DFT results

crystal; symmetry; functional; result
barium copper tin phosphide BaCu4SnP2; P4/mmm; r²SCAN; "5p-projected electron count per Sn site in the occupied bands 3.1; band center ε_5p − EF of occupied Sn states -3.19 eV; 3p-projected electron count per P site in the occupied bands 4.4; band center ε_3p − EF of occupied P states -3.28 eV"
intermetallic UIr2Zn20; Fd-3m; r²SCAN; "3d-projected electron count per Zn site in the occupied bands 10; band center ε_3d − EF of occupied Zn states -7.59 eV"
Ta2Sm4Na2K2O13; C2/c; r²SCAN; "2p-projected electron count per O site in the occupied bands 5.0; occupied O 2p band center relative to the valence band maximum -1.75 eV"
LaCu2SbAs; P4/nmm; r²SCAN; "4p-projected electron count per As site in the occupied bands 3.7; band center ε_4p − EF of occupied As states -3.84 eV"
intermetallic ScPd3Ga2; P63/mmc; r²SCAN; "4p-projected electron count per Ga site in the occupied bands 2.3; band center ε_4p − EF of occupied Ga states -3.46 eV"
lanthanum copper silicide La2Cu3Si5; Ibam; r²SCAN; "5d-projected electron count per La site in the occupied bands 2.4; band center ε_5d − EF of occupied La states -3.46 eV; 4f-projected electron count per La site in the occupied bands 0.2; band center ε_4f − EF of occupied La states -2.06 eV; 3d-projected electron count per Cu site in the occupied bands 9.7; band center ε_3d − EF of occupied Cu states -4.16 eV"
intermetallic Y2Ga2Sn; Cmmm; r²SCAN; "5s-projected electron count per Sn site in the occupied bands 1.3; band center ε_5s − EF of occupied Sn states -7.61 eV; 5p-projected electron count per Sn site in the occupied bands 2.9; band center ε_5p − EF of occupied Sn states -2.53 eV"
TmFeO3; P63cm; r2SCAN+U; "5d-projected electron count per Tm site in the occupied bands 1.2; occupied Tm 5d band center relative to the valence band maximum -3.16 eV; 3d-projected electron count per Fe site in the occupied bands 5.7; occupied Fe 3d band center relative to the valence band maximum -5.89 eV; 2p-projected electron count per O site in the occupied bands 5.1; occupied O 2p band center relative to the valence band maximum -2.68 eV"
ordered Rb0.5K0.5PbSb; P3m1; r2SCAN+rVV10; "4p-projected electron count per Rb site in the occupied bands 6.0; occupied Rb 4p band center relative to the valence band maximum -12.41 eV; 3p-projected electron count per K site in the occupied bands 6.0; occupied K 3p band center relative to the valence band maximum -15.06 eV; 6s-projected electron count per Pb site in the occupied bands 1.8; occupied Pb 6s band center relative to the valence band maximum -8.44 eV"
TiTl2Cl4F2; C2/m; r2SCAN+rVV10; "3p-projected electron count per Cl site in the occupied bands 5.4; occupied Cl 3p band center relative to the valence band maximum -1.70 eV; 2p-projected electron count per F site in the occupied bands 5.5; occupied F 2p band center relative to the valence band maximum -3.58 eV"
intermetallic CoPdPt14; Amm2; r²SCAN; "3d-projected electron count per Co site in the occupied bands 7.5; band center ε_3d − EF of occupied Co states -2.94 eV; 4d-projected electron count per Pd site in the occupied bands 9.3; band center ε_4d − EF of occupied Pd states -2.92 eV; 5d-projected electron count per Pt site in the occupied bands 8.9; band center ε_5d − EF of occupied Pt states -3.41 eV"
yttrium indium telluride YInTe2; Amm2; r2SCAN+rVV10; "5p-projected electron count per Te site in the occupied bands 4.4; occupied Te 5p band center relative to the valence band maximum -3.43 eV"
calcium indium hafnium oxide CaIn2HfO6; R3; r²SCAN; "5s-projected electron count per In site in the occupied bands 0.6; occupied In 5s band center relative to the valence band maximum -4.54 eV; 5p-projected electron count per In site in the occupied bands 0.7; occupied In 5p band center relative to the valence band maximum -2.67 eV; 5d-projected electron count per Hf site in the occupied bands 1.7; occupied Hf 5d band center relative to the valence band maximum -2.71 eV"
intermetallic La2PdAl10; I4/mmm; r²SCAN; "3p-projected electron count per Al site in the occupied bands 2.1; band center ε_3p − EF of occupied Al states -3.48 eV"
Re2O13S2; Pba2; r2SCAN+rVV10; "5d-projected electron count per Re site in the occupied bands 3.9; occupied Re 5d band center relative to the valence band maximum -4.75 eV; 3p-projected electron count per S site in the occupied bands 1.2; occupied S 3p band center relative to the valence band maximum -6.00 eV; 2p-projected electron count per O site in the occupied bands 4.7; occupied O 2p band center relative to the valence band maximum -2.73 eV"
barium gold nitride Ba8AuN2; C2/c; r2SCAN+rVV10; "5p-projected electron count per Ba site in the occupied bands 6.0; band center ε_5p − EF of occupied Ba states -14.18 eV; 5d-projected electron count per Au site in the occupied bands 9.9; band center ε_5d − EF of occupied Au states -4.52 eV; 2p-projected electron count per N site in the occupied bands 4.7; band center ε_2p − EF of occupied N states -2.14 eV"
intermetallic La2PdGa7; P4mm; r²SCAN; "5d-projected electron count per La site in the occupied bands 2.1; band center ε_5d − EF of occupied La states -2.59 eV; 4f-projected electron count per La site in the occupied bands 0.2; band center ε_4f − EF of occupied La states -1.62 eV; 4d-projected electron count per Pd site in the occupied bands 9.2; band center ε_4d − EF of occupied Pd states -3.68 eV"
intermetallic PrOs2; Fd-3m; r²SCAN; "5d-projected electron count per Pr site in the occupied bands 2.3; band center ε_5d − EF of occupied Pr states -2.58 eV; 5d-projected electron count per Os site in the occupied bands 6.9; band center ε_5d − EF of occupied Os states -2.59 eV"
MoGaO4F; P4/nmm; r²SCAN; "4s-projected electron count per Ga site in the occupied bands 0.4; occupied Ga 4s band center relative to the valence band maximum -6.56 eV; 4p-projected electron count per Ga site in the occupied bands 0.7; occupied Ga 4p band center relative to the valence band maximum -4.48 eV; 4d-projected electron count per Mo site in the occupied bands 3.4; occupied Mo 4d band center relative to the valence band maximum -4.00 eV"
intermetallic ScZr3Zn4; P4/mmm; r²SCAN; "3d-projected electron count per Sc site in the occupied bands 2.2; band center ε_3d − EF of occupied Sc states -1.45 eV; 4d-projected electron count per Zr site in the occupied bands 3.5; band center ε_4d − EF of occupied Zr states -1.62 eV; 3d-projected electron count per Zn site in the occupied bands 9.9; band center ε_3d − EF of occupied Zn states -7.18 eV"
ScNbNi14; P4/mmm; r²SCAN; "3d-projected electron count per Sc site in the occupied bands 2.1; band center ε_3d − EF of occupied Sc states -2.82 eV; 4d-projected electron count per Nb site in the occupied bands 4.4; band center ε_4d − EF of occupied Nb states -3.41 eV; 3d-projected electron count per Ni site in the occupied bands 8.8; band center ε_3d − EF of occupied Ni states -2.20 eV"
intermetallic BaLa2Ag3; P4/mmm; r²SCAN; "5p-projected electron count per Ba site in the occupied bands 6.0; band center ε_5p − EF of occupied Ba states -14.34 eV; 5d-projected electron count per La site in the occupied bands 2.4; band center ε_5d − EF of occupied La states -1.71 eV; 4f-projected electron count per La site in the occupied bands 0.1; band center ε_4f − EF of occupied La states -1.63 eV"
intermetallic La3Pt4Zn2; C2/m; r²SCAN; "3d-projected electron count per Zn site in the occupied bands 10; band center ε_3d − EF of occupied Zn states -7.38 eV"
C20H18Br4Cl2I2N2O2; P-1; r2SCAN+rVV10; "2p-projected electron count per N site in the occupied bands 2.5; occupied N 2p band center relative to the valence band maximum -6.52 eV; 5p-projected electron count per I site in the occupied bands 5.6; occupied I 5p band center relative to the valence band maximum -0.15 eV; 4p-projected electron count per Br site in the occupied bands 4.9; occupied Br 4p band center relative to the valence band maximum -2.80 eV"
intermetallic La2Pt3Ga4Al; P-4m2; r²SCAN; "4s-projected electron count per Ga site in the occupied bands 1.1; band center ε_4s − EF of occupied Ga states -6.76 eV; 4p-projected electron count per Ga site in the occupied bands 2.2; band center ε_4p − EF of occupied Ga states -3.10 eV; 3p-projected electron count per Al site in the occupied bands 2.1; band center ε_3p − EF of occupied Al states -3.54 eV"
potassium gadolinium zinc selenide KGdZnSe3; Cmcm; r2SCAN+rVV10; "3p-projected electron count per K site in the occupied bands 6.0; occupied K 3p band center relative to the valence band maximum -13.23 eV; 5d-projected electron count per Gd site in the occupied bands 1.9; 4f-projected electron count per Gd site in the occupied bands 7.1; occupied Gd 4f band center relative to the valence band maximum -4.35 eV; 3d-projected electron count per Zn site in the occupied bands 10"
intermetallic La2MgAg3Al4; P-4m2; r²SCAN; "5d-projected electron count per La site in the occupied bands 2.2; band center ε_5d − EF of occupied La states -1.80 eV; 4f-projected electron count per La site in the occupied bands 0.1; band center ε_4f − EF of occupied La states -1.41 eV; 4d-projected electron count per Ag site in the occupied bands 9.7; band center ε_4d − EF of occupied Ag states -5.42 eV"
YCo2GaC; Cmcm; r²SCAN; "4d-projected electron count per Y site in the occupied bands 2.1; 3d-projected electron count per Co site in the occupied bands 7.8; band center ε_3d − EF of occupied Co states -2.04 eV; 4s-projected electron count per Ga site in the occupied bands 1.2; band center ε_4s − EF of occupied Ga states -7.06 eV; 4p-projected electron count per Ga site in the occupied bands 2.5"
Cs3Rb2UO6; C2/m; r²SCAN; "5p-projected electron count per Cs site in the occupied bands 5.9; band center ε_5p − EF of occupied Cs states -7.96 eV; 4p-projected electron count per Rb site in the occupied bands 6.0; band center ε_4p − EF of occupied Rb states -9.96 eV; 6d-projected electron count per U site in the occupied bands 1.8; band center ε_6d − EF of occupied U states -2.57 eV"
intermetallic Dy3Os; Pnma; r²SCAN; "5d-projected electron count per Dy site in the occupied bands 2.1; band center ε_5d − EF of occupied Dy states -1.83 eV; 5d-projected electron count per Os site in the occupied bands 7.2; band center ε_5d − EF of occupied Os states -2.17 eV"
intermetallic La3Ag3In; C2/m; r²SCAN; "5s-projected electron count per In site in the occupied bands 1.3; band center ε_5s − EF of occupied In states -5.63 eV; 5p-projected electron count per In site in the occupied bands 2.4; band center ε_5p − EF of occupied In states -1.84 eV"
lanthanum zinc fluoride LaZnF5; C2/c; r²SCAN; "5d-projected electron count per La site in the occupied bands 0.9; occupied La 5d band center relative to the valence band maximum -3.06 eV; 4f-projected electron count per La site in the occupied bands 0.2; occupied La 4f band center relative to the valence band maximum -2.34 eV; 3d-projected electron count per Zn site in the occupied bands 10; occupied Zn 3d band center relative to the valence band maximum -2.88 eV"